When Ga5As4Sb (R3m) is calculated with MACE-MPA-0 (machine-learned potential), the lowest zone-center optical phonon frequency (negative if imaginary) is 35.52 cm⁻¹.
We ran EAM (force field) on NiAl₇ (P6̄m2) (remark: doubtful: it relaxed to a cell whose proportions differ from the given one's by over 8%) and found that its lowest zone-center optical phonon frequency (negative if imaginary) is 41.70 cm⁻¹.